With rev-vdW-DF2, we obtain for adsorbed CH2C(O)NC on Ru(10-15) a smallest bond length between C of the adsorbate and Ru of the surface of 2.00 Å, a smallest bond length between N of the adsorbate and Ru of the surface of 2.36 Å, a smallest bond length between O of the adsorbate and Ru of the surface of 1.99 Å, a r_max(C–N), adsorbate-internal bonds of 1.39 Å, a d_C–C of the adsorbed species of 1.44 Å and an intramolecular C–H bond length of the adsorbed species of 1.09 Å.